{"compound": "rhombohedral cadmium metagermanate", "space_group": "#167", "system": "biaxially strained by -1% in the (0001) plane", "method": "DFT-r2SCAN", "mean electron mass [m_e]": 0.21}
{"compound": "orthorhombic Ca2 F6 Mg1", "space_group": "#71", "method": "PBE+D3(BJ)", "mean electron mass [m_e]": 0.54}